Calculated properties

r2SCAN+rVV10//rev-vdW-DF2 run on CH3 adsorbed on Ru/Si-terminated CsCl-type RuSi(110), 0.97 nm² surface supercell (remark: not checked against measurements) finished: mean adsorption energy per adsorbate (negative if bound) (10.3 per nm²) = -1.45 eV
optB88-vdW//rev-vdW-DF2 run on elementary step CH3C(N)NH* + * → CH3C(N)N* + H* on Co(0001) (remark: the same calculation in rev-vdW-DF2 missed its lab check) finished: activation barrier from the adsorbed reactant = 1.22 eV
PBEsol run on MgO [Fm-3m], interstitial H, charge -1 finished: on-site force constant of H (in any direction) = 10.0 eV/Å²
ωB97M-V//ωB97X-D3(BJ) run on electron-induced dipolar dissociation of gaseous MoBr(CO)2 into Br⁻ and Mo(CO)2⁺ (remark: not checked against measurements; a ground state's spin is unsure) finished: thermochemical threshold energy at 0 K = 7.20 eV
r2SCAN+rVV10 run on free-standing (011) slab of polar orthorhombic (Pca21) HfO2 with 8 cation layers, [001] polar axis, 1 N per 37 Å² cell replacing O on the positive side, each paired with one H⁺ added to the negative side (remark: not checked against measurements) finished: mean bond length of O bound to 2 cations (at the polarization's positive face) = 1.99 Å, mean Bader charge of O bound to 2 cations (at the polarization's positive face) = -1.28 e, mean bond length of O bound to 3 cations (at the polarization's positive face) = 2.12 Å, mean Bader charge of O bound to 3 cations (at the polarization's positive face) = -1.32 e
ωB97M-V//ωB97X-D3(BJ) run on gas-phase dissociation Hmmp⁺ → CH3OCH2C(CH3)OH⁺ + CH3, parent molecule: 1-methoxy-2-methyl-2-propanol (remark: not checked against measurements) finished: dissociation energy at 0 K = 0.75 eV
rev-vdW-DF2 run on L12 Al3Sc [Pm-3m, No. 221] (remark: not checked against measurements) finished: harmonic free energy of formation at 200 °C = -0.450 eV/atom, harmonic free energy of formation at 300 °C = -0.445 eV/atom, harmonic free energy of formation at 400 °C = -0.439 eV/atom
scalar-relativistic CCSD(T) run on Ga–Re pair (neutral atoms, isolated), lowest potential curve found, separated-atom asymptote set to zero (remark: not checked against measurements; lacks spin-orbit coupling, which matters here) finished: interaction energy (1.8 Å apart) = 3.872 eV, interaction energy (2 Å apart) = 0.697 eV, interaction energy (2.2 Å apart) = -0.316 eV
RPBE run on Σ93 (825)[11-2] symmetric tilt grain boundary in fcc Al (remark: the same calculation in r2SCAN missed its lab check) finished: grain boundary energy = 0.465 J/m²
B2GP-PLYP-D3(BJ)//ωB97X-D3(BJ) run on electron-induced dipolar dissociation of gaseous IrCl2Br2 into Cl⁻ and IrClBr2⁺ (remark: not checked against measurements; a ground state's spin is unsure) finished: thermochemical threshold energy at 0 K = 7.92 eV
r2SCAN+rVV10 run on Pca2₁ ZrO2 with 6.25% Sc on cation sites, compensated by vacancies on 1.56% of O sites, (111) layer biaxially strained by +1%, one Zr30Sc2O63 quasirandom cell, no configurational averaging finished: density = 5.807 g/cm³, effective polar phonon frequency = 293 cm-1
BEEF-vdW on rescaled rev-vdW-DF2 geometries run on Ag in place of one Si atom 0.6 Å below the Si-terminated C54-TiSi2(111) surface, axes a < b < c (remark: the same calculation in rev-vdW-DF2 missed its lab check on pure metals; the clean surface is partly reconstructed; metastable, as a structure with a displaced host atom lies lower) finished: substitution energy (Ag taken from solid Ag, Si returned to solid Si) = 0.95 eV, segregation energy (from the like site 4.4 Å deep, negative if this site is favored) = -1.21 eV
ωB97M-V//ωB97X-D3(BJ) run on gas-phase dissociation W(NtBu)(NMe2)2⁺ → W(NMe2)2 + NtBu⁺ (rearranged) (remark: not checked against measurements; a ground state's spin is unsure) finished: dissociation energy at 0 K = 5.93 eV
HSE06 on r2SCAN geometries run on non-crystalline In–Ga–Zn oxide with [In]:[Ga]:[Zn] = 1:3:2, O atom (bonded to 1 In and 3 Zn at 1.99 to 2.11 Å), quenched sample no. 5, free of defects (remark: such values missed their lab check; a learned potential made the glass) finished: quadrupole coupling C_Q of ¹⁷O = -2.80 MHz
r2SCAN run on Pca2₁ ZrO2 with 6.25% Bi on cation sites, compensated by vacancies on 1.56% of O sites, zero stress, single Zr30Bi2O63 SQS cell, homogeneous polarization switching with polar and spacer layers interchanged (remark: the same calculation in r2SCAN+rVV10 missed its lab check; real films switch at far lower fields) finished: intrinsic coercive field from the path's steepest slope (forward) = 9.3 MV/cm, intrinsic coercive field from the path's steepest slope (backward) = 4.2 MV/cm
transition-state theory on rev-vdW-DF2//r2SCAN+rVV10 run on bare TiN(100) surface, reaction SiH3(nBu) → SiH2(nBu)* + H* (SiH3(nBu) = butylsilane), 1.16 nm² supercell, gas pressure 10 Pa (remark: this method missed its lab check on sticking probabilities) finished: Arrhenius activation energy of the reaction from the adsorbed state (250 °C) = 0.95 eV, log10 of the rate constant of the reaction from the adsorbed state in s⁻¹ (250 °C) = 5.3, log10 of the reverse rate constant in s⁻¹ (250 °C) = 9.3, log10 of the reaction probability per collision (250 °C) = -5.9